1. HfF$_3$-NH$_2$ + HF reaction in water (Hf–N cleavage, cluster model of an oxidized Hf nitride surface), 3 additional explicit water molecules, 1 M etchant, pathway in which the metal first binds the incoming group: r2SCAN-D4/SMD//B3LYP-D4 (remark: this method missed its lab check; includes the metal's uptake of water; the metal may hold too few waters) Gibbs energy of the reactant complex relative to the separated reactants (25 °C) -159.6 kJ/mol, Gibbs energy of the first transition state relative to the separated reactants (Hf-F forms and H transfer, 25 °C) -113.6 kJ/mol, Gibbs energy of the intermediate relative to the separated reactants (with the bond whole and a new group other than water on the metal, 25 °C) -193.0 kJ/mol, Gibbs energy of the second transition state relative to the separated reactants (Hf-N breaks, 25 °C) -147.1 kJ/mol, Gibbs energy of the product complex relative to the separated reactants (25 °C) -204.3 kJ/mol
2. aqueous-phase oxidation of the silicon–germanium bond in SiH$_2$(OH)-GeH$_3$ (a model cluster for SiGe) using H$_2$O$_2$ as the oxidant along with NH$_3$, stepwise oxidation by 1 molar preassociated etchant with 3 added explicit waters: r2SCAN-D4/SMD//B3LYP-D4 (remark: this method missed its lab check) Gibbs energy of the reactant complex relative to the separated reactants (25 °C) 8.4 kJ/mol, Gibbs energy of the first transition state relative to the separated reactants (Si-O forms and H transfer, 25 °C) 26.1 kJ/mol, Gibbs energy of the intermediate relative to the separated reactants (adduct, 25 °C) 17.7 kJ/mol, Gibbs energy of the second transition state relative to the separated reactants (Ge-O forms, Si-Ge breaks, O-O breaks and H transfer, 25 °C) 12.0 kJ/mol, Gibbs energy of the product complex relative to the separated reactants (25 °C) -436.8 kJ/mol
3. neutral hydrolysis in water of the Ti–O bond in the Ti silicate cluster model TiF$_3$–OSi(OH)$_3$, +3 explicit H2O, pure H2O, hydrolysis: ωB97M-V/SMD//B3LYP-D4 (remark: this method missed its lab check; includes the metal's uptake of water; the metal may hold too few waters; forms with a further bridge, which can be much lower, were left out) Gibbs energy of the reactant complex relative to the separated reactants (25 °C) -47.6 kJ/mol, Gibbs energy of the product complex relative to the separated reactants (25 °C) -28.0 kJ/mol
4. the aqueous cleavage of the Si-O bond of Si(CH3)(OH)2-OSiH3 (a cluster model of a low-k organosilicate) by HF2⁻, no further explicit waters, etchant at 1 mol/L, associative path: r2SCAN-D4/SMD//B3LYP-D4 (remark: this method missed its lab check; with so few waters the separated reactants lie too high, so the etchant seems too reactive) Gibbs energy of the reactant complex relative to the separated reactants (25 °C) -12.8 kJ/mol, Gibbs energy of the first transition state relative to the separated reactants (Si-F forms, 25 °C) 36.4 kJ/mol, Gibbs energy of the intermediate relative to the separated reactants (adduct, 25 °C) 24.3 kJ/mol, Gibbs energy of the second transition state relative to the separated reactants (Si-O breaks, 25 °C) 32.4 kJ/mol, Gibbs energy of the product complex relative to the separated reactants (25 °C) -9.7 kJ/mol
5. Si-H cleavage by NH$_2$O⁻(aq) in Si(SiH$_3$)$_2$(OH)-H (cluster model for Si), extra explicit waters: 3, etchant: 1 M, mechanism: associative: r2SCAN-D4/SMD//B3LYP-D4 (remark: this method missed its lab check) Gibbs energy of the reactant complex relative to the separated reactants (25 °C) -23.2 kJ/mol, Gibbs energy of the first transition state relative to the separated reactants (Si-O forms and H transfer, 25 °C) 8.9 kJ/mol, Gibbs energy of the intermediate relative to the separated reactants (adduct, 25 °C) -8.1 kJ/mol, Gibbs energy of the second transition state relative to the separated reactants (Si-H breaks and 2 H transfers, 25 °C) 23.4 kJ/mol, Gibbs energy of the product complex relative to the separated reactants (25 °C) -88.1 kJ/mol
6. aqueous cleavage of the Ge-Ge bond of GeH-Ge at a corner of a ten-atom cage cut from germanium and capped with H, as on a (111) face (a cluster model of germanium) by HF, 3 additional explicit water molecules, 1 M etchant, dissociative pathway: ωB97M-V/SMD//B3LYP-D4 (remark: this method missed its lab check) Gibbs energy of the reactant complex relative to the separated reactants (25 °C) 25.0 kJ/mol, Gibbs energy of the first transition state relative to the separated reactants (Ge-Ge breaks and H transfer, 25 °C) 177.1 kJ/mol, Gibbs energy of the intermediate relative to the separated reactants (with the bond broken and nothing in its place, 25 °C) 150.5 kJ/mol, Gibbs energy of the second transition state relative to the separated reactants (Ge-F forms, 25 °C) 164.9 kJ/mol, Gibbs energy of the product complex relative to the separated reactants (25 °C) 42.5 kJ/mol
7. the aqueous cleavage of the Hf-O bond of Hf(OH)3-OHf(OH)3 (a cluster model of HfO2) by HF, no further explicit waters, etchant at 1 mol/L, a path on which the metal first binds the new group: ωB97M-V/C-PCM//B3LYP-D4 (remark: this method missed its lab check; includes the metal's uptake of water; the metal may hold too few waters; forms with a further bridge, which can be much lower, were left out) Gibbs energy of the reactant complex relative to the separated reactants (25 °C) -13.7 kJ/mol, Gibbs energy of the first transition state relative to the separated reactants (Hf-F forms and H transfer, 25 °C) -11.7 kJ/mol, Gibbs energy of the first intermediate relative to the separated reactants (with the bond whole and a new group other than water on the metal, 25 °C) -96.9 kJ/mol, Gibbs energy of the second transition state relative to the separated reactants (H transfer, 25 °C) -24.2 kJ/mol, Gibbs energy of the second intermediate relative to the separated reactants (with the bond whole and a new group other than water on the metal, 25 °C) -66.7 kJ/mol, Gibbs energy of the product complex relative to the separated reactants (25 °C) -4.1 kJ/mol
8. oxidation of the Si–H bond in the silicon cluster model SiH(SiH$_3$)$_2$–H by HO$_2$⁻ in aqueous solution, 1 mol L⁻¹ etchant, stepwise oxidation mechanism, no extra explicit waters: r2SCAN-D4/SMD//B3LYP-D4 (remark: this method missed its lab check; with so few waters the separated reactants lie too high, so the etchant seems too reactive) Gibbs energy of the reactant complex relative to the separated reactants (25 °C) 22.5 kJ/mol, Gibbs energy of the intermediate relative to the separated reactants (adduct, 25 °C) -17.0 kJ/mol, Gibbs energy of the second transition state relative to the separated reactants (H-O forms, Si-H breaks and O-O breaks, 25 °C) -0.8 kJ/mol, Gibbs energy of the product complex relative to the separated reactants (25 °C) -431.2 kJ/mol
9. aqueous reaction Si(NHSiH$_3$)(NH$_2$)$_2$-NHSiH$_3$ + HF + H$_3$PO$_4$ (Si–N cleavage, silicon nitride cluster model), reactants plus 3 explicit H2O, preformed etchant complex conc. 1 M, associative mechanism: ωB97M-V/C-PCM//B3LYP-D4 (remark: this method missed its lab check) Gibbs energy of the reactant complex relative to the separated reactants (25 °C) 17.1 kJ/mol, Gibbs energy of the first transition state relative to the separated reactants (Si-F forms, 25 °C) 27.7 kJ/mol, Gibbs energy of the first intermediate relative to the separated reactants (adduct, 25 °C) -61.8 kJ/mol, Gibbs energy of the second transition state relative to the separated reactants (Si-O forms, 25 °C) -28.1 kJ/mol, Gibbs energy of the second intermediate relative to the separated reactants (adduct, 25 °C) -41.2 kJ/mol, Gibbs energy of the third transition state relative to the separated reactants (2 H transfers, 25 °C) -27.4 kJ/mol
10. peroxyacetic acid/HF oxidation of the Si-Si bond in the silicon cluster model SiH(SiH$_3$)(OH)-SiH$_3$, in water, stepwise oxidation by 1 molar preassociated etchant with 3 added explicit waters: r2SCAN-D4/SMD//B3LYP-D4 (remark: this method missed its lab check) Gibbs energy of the reactant complex relative to the separated reactants (25 °C) 12.2 kJ/mol, Gibbs energy of the first transition state relative to the separated reactants (Si-O forms and H transfer, 25 °C) 52.6 kJ/mol, Gibbs energy of the intermediate relative to the separated reactants (adduct, 25 °C) 48.9 kJ/mol, Gibbs energy of the second transition state relative to the separated reactants (Si-O forms, Si-Si breaks, O-O breaks and H transfer, 25 °C) 48.7 kJ/mol, Gibbs energy of the product complex relative to the separated reactants (25 °C) -499.8 kJ/mol
11. aqueous-phase hydrolysis of the Si-O linkage by water in the Si(OSiH$_3$)F$_2$-OSiH$_3$ cluster representing SiO$_2$, no further explicit solvent waters, etchant at 1 M, direct pathway, no adduct: ωB97M-V/SMD//B3LYP-D4 (remark: this method missed its lab check) Gibbs energy of the reactant complex relative to the separated reactants (25 °C) 13.4 kJ/mol, Gibbs energy of the transition state relative to the separated reactants (Si-O forms, Si-O breaks and H transfer, 25 °C) 126.0 kJ/mol, Gibbs energy of the product complex relative to the separated reactants (25 °C) 27.8 kJ/mol
12. cleavage of the Si-H bond of SiH$_2$(GeH$_3$)-H (a cluster model of SiGe) by OH⁻ with N(CH$_3$)$_4$⁺ in aqueous solution, reactants plus 3 explicit H2O, preformed etchant complex conc. 1 M, associative mechanism: r2SCAN-D4/SMD//B3LYP-D4 (remark: this method missed its lab check) Gibbs energy of the reactant complex relative to the separated reactants (25 °C) 26.8 kJ/mol, Gibbs energy of the first transition state relative to the separated reactants (Si-O forms, 25 °C) 45.4 kJ/mol, Gibbs energy of the first intermediate relative to the separated reactants (adduct, 25 °C) 23.7 kJ/mol, Gibbs energy of the second transition state relative to the separated reactants (Si-H breaks, 25 °C) 66.8 kJ/mol, Gibbs energy of the second intermediate relative to the separated reactants (with the bond broken and a new group on the center, 25 °C) 41.3 kJ/mol, Gibbs energy of the product complex relative to the separated reactants (25 °C) -61.9 kJ/mol
13. water-driven Si-N bond cleavage of SiF$_2$-NH in cyclic SiF$_2$NH(SiH$_2$NH) (SiNx cluster) in aqueous solution, model with 3 extra explicit waters, reacting associatively in pure water: ωB97M-V/SMD//B3LYP-D4 (remark: this method missed its lab check) Gibbs energy of the reactant complex relative to the separated reactants (25 °C) 23.7 kJ/mol, Gibbs energy of the first transition state relative to the separated reactants (Si-O forms, 25 °C) 25.5 kJ/mol, Gibbs energy of the first intermediate relative to the separated reactants (adduct, 25 °C) 23.6 kJ/mol, Gibbs energy of the second transition state relative to the separated reactants (3 H transfers, 25 °C) 27.6 kJ/mol, Gibbs energy of the second intermediate relative to the separated reactants (adduct, 25 °C) -72.1 kJ/mol, Gibbs energy of the third transition state relative to the separated reactants (Si-N breaks, 25 °C) -70.8 kJ/mol
14. oxidation of the Si-Si bond in the silicon cluster model SiH(SiH$_3$)(OH)-SiH$_3$ by H$_2$SO$_5$ in aqueous solution, stepwise oxidation by 1 molar preassociated etchant with 3 added explicit waters: LC-ωPBE-D3(BJ)/SMD//B3LYP-D4 (remark: this method missed its lab check) Gibbs energy of the reactant complex relative to the separated reactants (25 °C) 14.3 kJ/mol, Gibbs energy of the first transition state relative to the separated reactants (Si-O forms and H transfer, 25 °C) 66.6 kJ/mol, Gibbs energy of the intermediate relative to the separated reactants (adduct, 25 °C) 40.2 kJ/mol, Gibbs energy of the second transition state relative to the separated reactants (2 Si-O bonds form, Si-Si breaks, O-O breaks and H transfer, 25 °C) 110.3 kJ/mol, Gibbs energy of the product complex relative to the separated reactants (25 °C) -513.5 kJ/mol
15. the aqueous cleavage of the Si-O bond of Si(OH)2F-OSiH3 (a cluster model of SiO2) by H3PO4, no further explicit waters, etchant at 1 mol/L, associative path: ωB97M-V/SMD//B3LYP-D4 (remark: this method missed its lab check) Gibbs energy of the reactant complex relative to the separated reactants (25 °C) 14.0 kJ/mol, Gibbs energy of the first transition state relative to the separated reactants (Si-O forms, 25 °C) 37.0 kJ/mol, Gibbs energy of the first intermediate relative to the separated reactants (adduct, 25 °C) 31.7 kJ/mol, Gibbs energy of the second transition state relative to the separated reactants (H transfer, 25 °C) 59.8 kJ/mol, Gibbs energy of the second intermediate relative to the separated reactants (adduct, 25 °C) 54.2 kJ/mol, Gibbs energy of the third transition state relative to the separated reactants (Si-O breaks, 25 °C) 55.0 kJ/mol
16. aqueous reaction Si(NHSiH$_3$)F$_2$-NHSiH$_3$ + HF + HCl (Si–N cleavage, silicon nitride cluster model), reactants plus 3 explicit H2O, preformed etchant complex conc. 1 M, associative mechanism: ωB97M-V/C-PCM//B3LYP-D4 (remark: this method missed its lab check) Gibbs energy of the reactant complex relative to the separated reactants (25 °C) 34.0 kJ/mol, Gibbs energy of the first transition state relative to the separated reactants (Si-F forms and H transfer, 25 °C) 40.4 kJ/mol, Gibbs energy of the first intermediate relative to the separated reactants (adduct, 25 °C) -11.5 kJ/mol, Gibbs energy of the second intermediate relative to the separated reactants (adduct, 25 °C) -11.4 kJ/mol, Gibbs energy of the second transition state relative to the separated reactants (2 H transfers, 25 °C) 0.5 kJ/mol, Gibbs energy of the third intermediate relative to the separated reactants (adduct, 25 °C) -21.9 kJ/mol